Simulation summary

Ti2SeS (P-3m1), 2 + 2 superlattice | N12 | volume: 15.0 Å3/atom
NaLaNiCuAs2 (P3m1), 1 + 1 superlattice | DFT-r2SCAN | volume: 20.4 Å3/atom
Pd4AgAuSn2 (P4/mmm), 1 + 1 superlattice | vdW-DF3-opt2 | volume: 16.7 Å3/atom
Ca2Sn2AsP (P4mm) | DFT-r2SCAN | volume: 26.4 Å3/atom